Simulation summary

When Ba3O7Ru (P4/mbm) is calculated with DFT-r2SCAN, the energy of formation is -2.01 eV per atom. We ran r²SCAN+rVV10 on Hf2Se2Si (R-3m) and found that its energy of formation is -1.14 eV per atom. When Ga2Mg3Y (Immm) is calculated with DFT-r2SCAN, the energy of formation is -0.35 eV per atom. When Eu11Sb12Zn6 (C2/m) is calculated with r²SCAN+rVV10, the energy of formation is -0.97 eV per atom. We ran DFT-r2SCAN on AsGa7O28Si8 (P1) and found that its energy of formation is -2.49 eV per atom. We ran r²SCAN+rVV10 on CdInSbTe (R3m) and found that its energy of formation is -0.34 eV per atom. When I4LiMn (P2_1/c) is calculated with r²SCAN+rVV10, the energy of formation is -0.82 eV per atom. When Dy4IrNi3 (Pmm2) is calculated with DFT-r2SCAN, the energy of formation is -0.56 eV per atom.